Simulation summary

| Formula | Space group | Method | Incompressibility [GPa] |
|---|---|---|---|
| Ni2In-type Zr2Al | - | r²SCAN | 108 |
| CaIr2Ge2 | #139 | r²SCAN | 131 |
| Sr2OTe | #129 | r²SCAN | 47 |
| Sc2Pt5Al | #55 | r²SCAN | 194 |
| Ti6Al2N | #139 | r²SCAN | 143 |
| Nb5Pd4As4 | #87 | GGA-PBEsol | 194 |
| Ca4Hf4O11 | #6 | r²SCAN | 148 |
| monoclinic sodium dodecaborate | - | r²SCAN | 14 |